DFT results

| formula | method | remark | site-to-site standard deviation of the H incorporation energy into the vacancy from H2 gas, per H, q = 0 (empty) and q = +1 (filled), EF at the CBM [eV] | site-to-site standard deviation of the H incorporation energy into the vacancy from H2 gas, per H, q = +2 (empty) and q = +1 (filled), EF at the CBM [eV] |
|---|---|---|---|---|
| O vacancy occupied by a single H atom in a-SnO2 | HSE06 (relaxed in HSE06) | a learned potential made the glass; not checked against measurements | 0.87 | 0.57 |
| V_O filled by one H in amorphous In-Hf-O, In:Hf = 5:1 | DD-PBE0 | a learned potential made the glass; not checked against measurements | 0.39 | 0.59 |
| substitutional hydrogen on an oxygen site, H_O, in amorphous indium tungsten zinc oxide (In:W:Zn = 3:1:2) | DFT-r2SCAN | a learned potential made the glass; not checked against measurements | 0.29 | 0.54 |